First-principles data

| Crystal | Symmetry | System | Functional | Result |
|---|---|---|---|---|
| TaW₃O₈ | Pmmm | biaxially strained by -2.25% in the (100) plane | DFT-LDA | electronic DOS in a window of about ±0.4 eV centered on the Fermi energy 0.424 states/eV per atom |
| NbTi₃O₈ | P2/m | biaxially strained by +1% in the (010) plane | GFN1-xTB (tight binding) | electronic DOS in a window of about ±0.4 eV centered on the Fermi energy 0.297 states/eV per atom; E_strained − E_unstrained 1.070 meV per atom; avg. in-plane stress (+ = tension) 2.122 GPa |
| TiReSe4 | P21/m | - | PBE+D3(BJ) | electronic DOS in a window of about ±0.4 eV centered on the Fermi energy 0.404 states/eV per atom |
| Mg₃Cu₃S₅Se | P3m1 | - | DFT (r2SCAN) | electronic DOS in a window of about ±0.4 eV centered on the Fermi energy 0.532 states/eV per atom |
| Fe₉PtPd₂ | P4/mmm | - | AM05 | electronic DOS in a window of about ±0.4 eV centered on the Fermi energy 1.134 states/eV per atom; DOS spin polarization near EF -50.88 %; highest spin magnetic moment among all atomic sites 2.675 μB |
| Cr₃MoO₁₂ | Pmm2 | - | DFT (r2SCAN) | electronic DOS in a window of about ±0.4 eV centered on the Fermi energy 0.176 states/eV per atom |
| Y₄MnFe₃Si₄ | P4̄m2 | - | DFT (PBE) | electronic DOS in a window of about ±0.4 eV centered on the Fermi energy 0.967 states/eV per atom; DOS spin polarization near EF -17.85 %; highest spin magnetic moment among all atomic sites 2.592 μB |
| HgBa₂Ca₂Pd₃O₈ | P4/mmm | - | r2SCAN+rVV10 | electronic DOS in a window of about ±0.4 eV centered on the Fermi energy 0.193 states/eV per atom |